compound, system, method, remark, mean QTAIM charge of the cations in cation plane 1 [e], mean QTAIM charge of the cations in cation plane 2 [e], mean QTAIM charge of the cations in cation plane 3 [e], mean QTAIM charge of the cations in cation plane 4 [e], mean QTAIM charge of the cations in cation plane 5 [e], mean QTAIM charge of the cations in cation plane 6 [e]
a shorted capacitor of wurtzite Al0.67Sc0.33N (0001) between Ti-ended TiN(111) electrodes, "6 cation planes thick, ordered alloy with zigzag chains of the rarer cation, rock-salt TiN strained to fit the film, abrupt single-domain model, planes counted from the interface that the polarization points away from", r2SCAN+rVV10, not checked against measurements; the electrode is strained by up to 5.6%, 2.15, 2.23, 2.23, 2.23, 2.22, 1.73
orthorhombic (Pca2_1) Hf0.5Zr0.5O2(001) ferroelectric capacitor with Ti-terminated TiN(111) electrodes at zero bias, "8 cation planes thick, ordered alloy, rock-salt TiN strained to fit the film, abrupt single-domain model, polarization counted from cubic fluorite, with 1/6 O removed for each outermost cation at its top interface, polarized toward the top interface, planes counted from the interface that the polarization points away from", r2SCAN+rVV10, not checked against measurements, 2.19, 2.67, 2.67, 2.67, 2.67, 2.66